With r2SCAN+rVV10, we obtain for the reaction O-H* + BCl3 + H2O → O-BCl2* + HCl + H2O (first ligand exchange) on α-cristobalite SiO2(101) at a hydroxyl coverage of 4.9 nm⁻² (one OH per silanol Si) (1.63 nm² cell) (remark: not checked against measurements) a coadsorption energy of both molecules in the pre-reaction state, negative when bound of -1.56 eV, an energy of the separated products relative to the separated reactants of -0.62 eV, an E_rxn at the preferred site among those considered (non-interacting reactants to non-interacting products) of -0.68 eV, a reaction energy ΔE from non-interacting reactants to adsorbed products, desorption not included of -1.47 eV and an E_des of both gaseous products of 0.84 eV.
With RPBE//r2SCAN+rVV10, we obtain for the etch step (*N)SiF3 + HF(g) + HF(g) → *NH + HF(g) + SiF4(g) (HF breaking the last Si-N back bond, with a second HF as the proton's relay; once the site has reacted with 2 HF; the site also has a dative bond to *NH2) on amorphous Si3N4 with NH2 and NH surface densities of 4.3 and 4.3 nm⁻² (at the Si that starts bonded to F at 1.61, F at 1.61, F at 1.63, N at 1.73 and N at 2.15 Å, whose 1.73 Å bond breaks, 1.16 nm² cell) (remark: not checked against measurements; one patch of a glass that a learned potential made; one site of one small amorphous model; the surface is metastable, as it has a lower form) a total binding energy of the two coadsorbed reactants relative to the free molecules and surface (negative if bound) of -0.79 eV.